DFT-LDA predicts that MgCN₂ [R-3m, No. 166] (-3% strain applied along the [11-20] axis) has an energy relative to the unstrained cell of 3.591 meV/atom and a uniaxial stress, positive in tension of -4.356 GPa. CHGNet 0.3.0 (machine-learned potential) gives LiGaSeS [I2₁2₁2₁, No. 24] ((001)-plane biaxial strain: +0.75%) an energy relative to the unstrained cell of 0.150 meV/atom and a mean in-plane stress, positive in tension of 0.150 GPa. GAM predicts that chalcopyrite MgSiN₂ (+3% strain applied along the [110] axis) has an energy relative to the unstrained cell of 5.918 meV/atom and a uniaxial stress, positive in tension of 5.937 GPa. optPBE-vdW predicts that InGa₃P₃Sb [P3m1, No. 156] ((11-20)-plane biaxial strain: -0.8%) has an energy relative to the unstrained cell of 1.243 meV/atom and a mean in-plane stress, positive in tension of -0.984 GPa. GFN1-xTB (tight binding) gives kawazulite (Bi₂Te₂Se) ([11-20]–[1-100] shear strain: +1.8%) an energy relative to the unstrained cell of 0.759 meV/atom and a shear stress of 0.477 GPa. PET-OMAD-S (machine-learned potential) predicts that MoPt2-type WPt₂ (uniaxial strain ∥ [100]: -2.25%, transverse dimensions constant) has an energy relative to the unstrained cell of 12.70 meV/atom and a uniaxial stress, positive in tension of -12.60 GPa. r²SCAN+rVV10 predicts that InGa4P3As2 [R3m] (+0.5% uniaxial strain along [11-20]) has an energy relative to the unstrained cell of 0.211 meV/atom and a uniaxial stress, positive in tension of 0.609 GPa. DFT-LDA predicts that NaCdPO₄ [I-4, No. 82] ((100)-plane biaxial strain: -1.5%) has an energy relative to the unstrained cell of 1.498 meV/atom and a mean in-plane stress, positive in tension of -1.113 GPa. MACE-MPA-0 (machine-learned potential) gives In₂BNP₂ [Cm, No. 8] (uniaxial strain ∥ [001]: -2.25%, transverse dimensions constant) an energy relative to the unstrained cell of 2.905 meV/atom and a uniaxial stress, positive in tension of -2.421 GPa. DFT (PBEsol) gives ScInSe₂ [P6₃/mmc, No. 194] ((0001)-plane biaxial strain: +2%) an energy relative to the unstrained cell of 5.096 meV/atom and a mean in-plane stress, positive in tension of 1.639 GPa. MACE-MPA-0 (machine-learned potential) gives Gd3ScO [Pm-3m] (+2.4% biaxial strain in the (001) plane, other dimensions held) (remark: not the ground state) an energy relative to the unstrained cell of 12.56 meV/atom and a mean in-plane stress, positive in tension of 3.314 GPa. PET-OMAD-S (machine-learned potential) predicts that MgIn2GeN4 [I-42m] (-0.5% biaxial strain in the (100) plane) has an energy relative to the unstrained cell of 0.381 meV/atom and a mean in-plane stress, positive in tension of -0.896 GPa.